Calculated properties

compound  symmetry  theory  ΔEf [eV/atom]
ZrPdAl2  Cmcm  DFT (r2SCAN)  -0.8